{"compound": "RbCoFe2Cl8", "space_group": "P-1", "method": "r2SCAN+U+rVV10", "net spin moment [μB/atom]": 0.50}
{"compound": "CrGe2Br6", "space_group": "C2/m", "method": "r2SCAN+U+rVV10", "net spin moment [μB/atom]": 0.44}